Calculated properties

a parallel bilayer of Bi2Te3 with its upper layer shifted 7/12 of the cell's long diagonal from AbCaB BcAbC stacking (sites lettered from the bottom, anions in capitals, AbCaB CaBcA is at 1/3) was studied in r2SCAN+rVV10 (remark: not checked against measurements), where its energy relative to AbCaB CaBcA stacking equals 35.40 meV per unit cell and its interlayer spacing between the facing atomic planes equals 3.277 Å.